{"formula": "diamond cubic silicon", "sg": "Fd-3m", "case": "B-vacancy complex (B_Si–V_Si), trigonal C_3v center, charge q = +1", "xc": "PBEsol at r²SCAN's lattice", "mean B–Si distance over 3 neighbors of the defect B atom in a 64-site cell with one k-point [Å]": 2.034}